[r2SCAN] Mg₂Al₄Si₅O₁₈ (space group Cccm): net magnetization = 0.00 μB per atom
[PBE] K₂S₂O₆ (space group P3̄m1): net magnetization = 0.00 μB per atom
[PBE] BiSF (space group P2₁3): net magnetization = 0.00 μB per atom
[r2SCAN] Na₄CuF₆ (space group P1̄) (remark: the magnetic order is undecided): net magnetization = 0.09 μB per atom
[r2SCAN] LiAgS (space group Fddd): net magnetization = 0.00 μB per atom
[PBEsol] La4Mn3O12 (space group I4/m): net magnetization = 0.16 μB per atom
[r2SCAN] LiVF₃ (space group I4₁22): net magnetization = 0.00 μB per atom
[r2SCAN] SrEuNBr (space group P2/m) (remark: the magnetic order is undecided): net magnetization = 1.75 μB per atom
[r2SCAN] Li₂Ag₂O₃ (space group I4̄m2): net magnetization = 0.00 μB per atom
[r2SCAN] KNa2CuO2 (space group I4mm): net magnetization = 0.00 μB per atom
[r2SCAN] MgSn2F6 (space group P21/c): net magnetization = 0.00 μB per atom
[PBE] WB (space group Fm3̄m): net magnetization = 0.00 μB per atom